DFT results

At the r2SCAN shifted to the HSE06 gap level, ErBiGeO5 [Pbca] shows a n(0) of 2.01, an ion-clamped dielectric constant of 4.03, a real refractive index (589 nm) of 2.05, a Δn (long-wavelength limit) of 0.012, an optical anisotropy Δn (589 nm) of 0.014 and an Abbe's number of 32.

At the r2SCAN+rVV10 shifted to the HSE06 gap level, SrPbSiS4 [P21/m] shows a n(0) of 2.45, an ion-clamped dielectric constant of 5.99, a real refractive index (589 nm) of 2.58, a Δn (long-wavelength limit) of 0.074, an optical anisotropy Δn (589 nm) of 0.081 and an Abbe's number of 14.

At the r2SCAN shifted to the HSE06 gap level, Rb3YF7 [Cm] shows a n(0) of 1.45, an ion-clamped dielectric constant of 2.11, a real refractive index (589 nm) of 1.48, a Δn (long-wavelength limit) of 0.114, an optical anisotropy Δn (589 nm) of 0.146 and an Abbe's number of 17.

According to r2SCAN shifted to the HSE06 gap, Li2OsO5 [Cc] has a n(0) of 2.23, an ion-clamped dielectric constant of 4.99, a real refractive index (589 nm) of 2.38, a Δn (long-wavelength limit) of 0.194, an optical anisotropy Δn (589 nm) of 0.252 and an Abbe's number of 9.9.

At the r2SCAN shifted to the HSE06 gap level, marcasite-type OsAs2 shows a n(0) of 3.97, an ion-clamped dielectric constant of 15.8, a real refractive index (589 nm) of 4.57, a Δn (long-wavelength limit) of 0.546, an optical anisotropy Δn (589 nm) of 0.496 and a direct-transition absorption onset at α = 1 × 10⁴ cm⁻¹ of 1.60 eV.

According to r2SCAN shifted to the HSE06 gap, KNa2Zn2F7 [I4/mmm] has a n(0) of 1.42, an ion-clamped dielectric constant of 2.03, a real refractive index (589 nm) of 1.43, a Δn (long-wavelength limit) of 0.005, an optical anisotropy Δn (589 nm) of 0.005 and an Abbe's number of 88.

At the r2SCAN+U+rVV10 shifted to the HSE06 gap level, Rb3VBr7 [Cm] shows a n(0) of 2.05, an ion-clamped dielectric constant of 4.19, a real refractive index (589 nm) of 1.61, a Δn (long-wavelength limit) of 0.120, an optical anisotropy Δn (589 nm) of 0.513 and a direct-transition absorption onset at α = 1 × 10⁴ cm⁻¹ of 1.53 eV.

According to r2SCAN shifted to the HSE06 gap, Ba2NiH4 [C2/c] has a n(0) of 2.56, an ion-clamped dielectric constant of 6.56, a real refractive index (589 nm) of 3.03, a Δn (long-wavelength limit) of 0.090, an optical anisotropy Δn (589 nm) of 0.110 and a direct-transition absorption onset at α = 1 × 10⁴ cm⁻¹ of 1.46 eV.

At the r2SCAN shifted to the HSE06 gap level, RbLiNp2S4 [Cmcm] shows a n(0) of 2.46, an ion-clamped dielectric constant of 6.07, a real refractive index (589 nm) of 2.66, a Δn (long-wavelength limit) of 0.264, an optical anisotropy Δn (589 nm) of 0.126 and a direct-transition absorption onset at α = 1 × 10⁴ cm⁻¹ of 1.24 eV.

According to r2SCAN+U+rVV10 shifted to the HSE06 gap, Cu2MnBr8 [P-1] has a n(0) of 2.51, an ion-clamped dielectric constant of 6.30, a real refractive index (589 nm) of 2.20, a Δn (long-wavelength limit) of 1.281, an optical anisotropy Δn (589 nm) of 0.797 and a direct-transition absorption onset at α = 1 × 10⁴ cm⁻¹ of 1.53 eV.

According to r2SCAN+rVV10 shifted to the HSE06 gap, SrZn2Cl6 [C2/c] has a n(0) of 1.73, an ion-clamped dielectric constant of 3.00, a real refractive index (589 nm) of 1.76, a Δn (long-wavelength limit) of 0.016, an optical anisotropy Δn (589 nm) of 0.017 and an Abbe's number of 43.

According to r2SCAN shifted to the HSE06 gap, CsCa(NO2)3 [R3] has a n(0) of 1.63, an ion-clamped dielectric constant of 2.64, a real refractive index (589 nm) of 1.65, a Δn (long-wavelength limit) of 0.021, an optical anisotropy Δn (589 nm) of 0.023 and an Abbe's number of 38.

At the r2SCAN shifted to the HSE06 gap with spin–orbit coupling level, BiICl2 [C2/m] shows a n(0) of 2.35, an ion-clamped dielectric constant of 5.53, a real refractive index (589 nm) of 2.65, a Δn (long-wavelength limit) of 0.345, an optical anisotropy Δn (589 nm) of 0.579 and a direct-transition absorption onset at α = 1 × 10⁴ cm⁻¹ of 2.38 eV.

According to r2SCAN shifted to the HSE06 gap, Ag2GeSiS4 [Pmn21] has a n(0) of 2.62, an ion-clamped dielectric constant of 6.87, a real refractive index (589 nm) of 2.85, a Δn (long-wavelength limit) of 0.398, an optical anisotropy Δn (589 nm) of 0.606 and a direct-transition absorption onset at α = 1 × 10⁴ cm⁻¹ of 2.97 eV.

Experiment gives CaAl2SiO6 (C2/c) a refractive index of 1.71 (clinopyroxene, at 589 nm, least principal value). At the r2SCAN shifted to the HSE06 gap level, CaAl2SiO6 [C2/c] shows a n(0) of 1.57, an ion-clamped dielectric constant of 2.46, a real refractive index (589 nm) of 1.58, a Δn (long-wavelength limit) of 0.034, an optical anisotropy Δn (589 nm) of 0.035 and an Abbe's number of 66.

At the r2SCAN shifted to the HSE06 gap level, PbAlSbO6 [P-31c] shows a n(0) of 2.12, an ion-clamped dielectric constant of 4.50, a real refractive index (589 nm) of 2.28, a Δn (long-wavelength limit) of 0.000, an optical anisotropy Δn (589 nm) of 0.149 and a direct-transition absorption onset at α = 1 × 10⁴ cm⁻¹ of 2.06 eV.

According to r2SCAN+rVV10 shifted to the HSE06 gap, PuI2Br [Immm] has a n(0) of 1.97, an ion-clamped dielectric constant of 3.90, a real refractive index (589 nm) of 2.04, a Δn (long-wavelength limit) of 0.121, an optical anisotropy Δn (589 nm) of 0.154 and a direct-transition absorption onset at α = 1 × 10⁴ cm⁻¹ of 3.19 eV.

According to r2SCAN shifted to the HSE06 gap, LiAgO [I4/mmm] has a n(0) of 2.20, an ion-clamped dielectric constant of 4.82, a real refractive index (589 nm) of 2.32, a Δn (long-wavelength limit) of 0.110, an optical anisotropy Δn (589 nm) of 0.133 and a direct-transition absorption onset at α = 1 × 10⁴ cm⁻¹ of 3.38 eV.

According to r2SCAN+rVV10 shifted to the HSE06 gap, (BIBr2)(BI3) [Pm] has a n(0) of 1.94, an ion-clamped dielectric constant of 3.78, a real refractive index (589 nm) of 2.01, a Δn (long-wavelength limit) of 0.336, an optical anisotropy Δn (589 nm) of 0.390 and an Abbe's number of 18.

According to r2SCAN shifted to the HSE06 gap, Y3RuO6 [R-3] has a n(0) of 2.15, an ion-clamped dielectric constant of 4.64, a real refractive index (589 nm) of 2.25, a Δn (long-wavelength limit) of 0.119, an optical anisotropy Δn (589 nm) of 0.149 and a direct-transition absorption onset at α = 1 × 10⁴ cm⁻¹ of 2.35 eV.

According to r2SCAN+rVV10 shifted to the HSE06 gap, Zn3In2Te6 [R3] has a n(0) of 2.87, an ion-clamped dielectric constant of 8.26, a real refractive index (589 nm) of 3.26, a Δn (long-wavelength limit) of 0.021, an optical anisotropy Δn (589 nm) of 0.038 and a direct-transition absorption onset at α = 1 × 10⁴ cm⁻¹ of 1.61 eV.

At the r2SCAN shifted to the HSE06 gap level, Ba2CeF8 [C2/m] shows a n(0) of 1.63, an ion-clamped dielectric constant of 2.67, a real refractive index (589 nm) of 1.66, a Δn (long-wavelength limit) of 0.030, an optical anisotropy Δn (589 nm) of 0.033 and an Abbe's number of 35.

According to r2SCAN shifted to the HSE06 gap, Li4P2O8·4H2O [P21/c] has a n(0) of 1.50, an ion-clamped dielectric constant of 2.25, a real refractive index (589 nm) of 1.51, a Δn (long-wavelength limit) of 0.051, an optical anisotropy Δn (589 nm) of 0.055 and an Abbe's number of 78.

According to r2SCAN+rVV10 shifted to the HSE06 gap, TlAcI4 [C2/m] has a n(0) of 2.07, an ion-clamped dielectric constant of 4.27, a real refractive index (589 nm) of 2.16, a Δn (long-wavelength limit) of 0.085, an optical anisotropy Δn (589 nm) of 0.105 and an Abbe's number of 16.

According to r2SCAN shifted to the HSE06 gap, LuSb2O4I [P4/mmm] has a n(0) of 2.59, an ion-clamped dielectric constant of 6.70, a real refractive index (589 nm) of 2.92, a Δn (long-wavelength limit) of 0.095, an optical anisotropy Δn (589 nm) of 0.193 and a direct-transition absorption onset at α = 1 × 10⁴ cm⁻¹ of 2.13 eV.

At the r2SCAN+rVV10 shifted to the HSE06 gap level, C5H4O4N2 [P21] shows a n(0) of 1.97, an ion-clamped dielectric constant of 3.89, a real refractive index (589 nm) of 2.20, a Δn (long-wavelength limit) of 0.196, an optical anisotropy Δn (589 nm) of 0.350 and an Abbe's number of 3.6.

At the r2SCAN shifted to the HSE06 gap level, Na4Ga3Ge3O12I sodalite shows a n(0) of 1.62, an ion-clamped dielectric constant of 2.62, a real refractive index (589 nm) of 1.64, an Abbe's number of 36, a direct-transition absorption onset at α = 1 × 10⁴ cm⁻¹ of 4.31 eV and a theoretical absorption onset energy minus bandgap of 0.04 eV.

At the r2SCAN+rVV10 shifted to the HSE06 gap level, C8H18Cl4N2O4Pt [P21/c] shows a n(0) of 1.74, an ion-clamped dielectric constant of 3.02, a real refractive index (589 nm) of 1.76, a Δn (long-wavelength limit) of 0.085, an optical anisotropy Δn (589 nm) of 0.094 and an Abbe's number of 38.

At the r2SCAN+rVV10 shifted to the HSE06 gap level, SrZrBr6 [C2/m] shows a n(0) of 1.95, an ion-clamped dielectric constant of 3.80, a real refractive index (589 nm) of 2.03, a Δn (long-wavelength limit) of 0.033, an optical anisotropy Δn (589 nm) of 0.042 and an Abbe's number of 16.

According to r2SCAN shifted to the HSE06 gap, MgIn2TiO6 [R3] has a n(0) of 2.06, an ion-clamped dielectric constant of 4.25, a real refractive index (589 nm) of 2.12, a Δn (long-wavelength limit) of 0.071, an optical anisotropy Δn (589 nm) of 0.078 and an Abbe's number of 25.

According to r2SCAN shifted to the HSE06 gap, RbCaCuF6 [Imma] has a n(0) of 1.58, an ion-clamped dielectric constant of 2.49, a real refractive index (589 nm) of 1.62, a Δn (long-wavelength limit) of 0.024, an optical anisotropy Δn (589 nm) of 0.036 and an Abbe's number of 16.

According to r2SCAN+rVV10 shifted to the HSE06 gap, RaPb4S5 [Immm] has a n(0) of 3.19, an ion-clamped dielectric constant of 10.2, a real refractive index (589 nm) of 3.87, a Δn (long-wavelength limit) of 0.102, an optical anisotropy Δn (589 nm) of 0.267 and a direct-transition absorption onset at α = 1 × 10⁴ cm⁻¹ of 1.75 eV.